formula & method & remark & energy of Y in the substitutional position above its ground-state configuration there [eV] & energy of substitutional Y paired with an Rh-site vacancy, relative to the lowest-energy Y state there [eV] \\
\hline
Y diffusion along the Σ11 (113)[1-10] symmetric tilt grain boundary in fcc Rh & r2SCAN meta-GGA & this method missed its lab check & 0.12 & 0.00 \\